potassium manganese fluoride K3Mn4F12 (Im-3m, No. 229) | r2SCAN+U | G-modulus 31.1 GPa | modulus of elasticity in tension 82.6 GPa | Poisson ratio 0.33 | calculated density 3.38 g/cm^3 | incompressibility K 80.0 GPa | A_U 0.02
SnPbH2Cl8 (C2/m, No. 12) | r2SCAN+rVV10 | ΔE_hull 18 meV per atom | cohesive energy 2.86 eV atom⁻¹ | calculated density 3.38 g/cm^3 | E_form (SOC) -1.024 eV atom⁻¹
cesium rubidium zinc fluoride Cs3RbZn2F9 (P-3m1, No. 164) | HSE | computed bandgap 0.00 eV
Te3Se (P4/mmm, No. 123) | r2SCAN+rVV10 | partial DOS of Te 5s states at E_F per eV and Te atom 0.029 | partial DOS of Te 5p states at E_F per eV and Te atom 0.49 | partial DOS of Se 4p states at E_F per eV and Se atom 0.46